## ScI₃* + AlCl₂* -> AlCl₂I* + ScI₂* on Al/Sc-terminated Al₃Sc (111)
rev-vdW-DF2 results
remark: the barrier may be too low, as DFT didn't follow the whole path
d(Sc–I) at the transition state for the bond being cleaved: 3.66 Å
I–Al distance in the transition state, forming bond: 2.76 Å
TS imaginary mode frequency with a frozen slab (absolute value): 30 cm⁻¹
total net Bader charge of the adsorbed species in the TS geometry: -0.82 e
change in forward activation energy on including zero-point energy: -0.01 eV